Computed values

## Cu2CdI4 (P-42m)
r2SCAN+rVV10 results
calculated band gap: 1.54 eV

## Cs3O(NO2) (I4cm)
HSE06 results
calculated band gap: 1.24 eV

## ZnFe4F12 (C2/m)
HSE06 results
calculated band gap: 1.59 eV

## Sb5O7I (P21/c)
HSE06 results
calculated band gap: 3.56 eV
observed: optical gap = 3.3 eV (2MC, single crystal, 298 K, optical absorption edge)

## Nb5N6 (P6_3/mcm)
HSE06 results
calculated band gap: 0.00 eV

## Na3Tl2NiO6 (C2/m)
r2SCAN+U results
calculated band gap: 0.77 eV

## Rb2CaHgF6 (Fm-3m)
HSE06 results
calculated band gap: 5.31 eV

## MgRuSn (Imma)
HSE06 results
calculated band gap: 0.00 eV

## Ca3AlP3 (P-1)
HSE06 results
calculated band gap: 2.35 eV

## Y5Rh6Zn (Immm)
r2SCAN results
calculated band gap: 0.00 eV

## Li2TaNbO6 (R3)
GW (G₀W₀@r2SCAN) results
calculated band gap: 5.51 eV

## CaLa2CrO6 (P-1)
HSE06 results
calculated band gap: 2.57 eV